Calculated properties

Crystal  Space group  System  Method  Result
C2SeTeZr4(11-20)  P-6m2  5.2 Å film  HSE06 hybrid DFT  density of states within about 0.2 eV of the Fermi level 0.308 states/eV per atom
NNb2Zr(100)  P4/nmm  6.6 Å film  DFT-LDA  density of states within about 0.2 eV of the Fermi level 1.010 states/eV per atom
Ni4Zn  -  (110) film, about 12 Å thick ({210} on the underlying cubic axes)  BEEF-vdW  density of states within about 0.2 eV of the Fermi level 1.339 states/eV per atom; spin polarisation near the Fermi level -62.83 %; largest spin moment on one atom 0.540 μB
YZn2Zr  -  (110)-cut slab, about 7 Å thick (on the ordered crystal's own axes), with La for the outermost Y  HSE06 hybrid DFT  density of states within about 0.2 eV of the Fermi level 0.714 states/eV per atom
AlCo4Ti5  P4/mmm  -  DFT (PBEsol)  density of states within about 0.2 eV of the Fermi level 1.055 states/eV per atom; largest spin moment on one atom 0.551 μB
AgCu3Ni2Sn2(11-20)  R-3m  10.7 Å film  BEEF-vdW  density of states within about 0.2 eV of the Fermi level 0.420 states/eV per atom
cubic titanium trialuminide  -  -  LDA (VWN)  density of states within about 0.2 eV of the Fermi level 0.605 states/eV per atom; mean Fermi velocity 5.020 10⁵ m/s
GeOSc  -  (100)-cut slab, about 7 Å thick (on the ordered crystal's own axes)  DFT (PBEsol)  density of states within about 0.2 eV of the Fermi level 0.451 states/eV per atom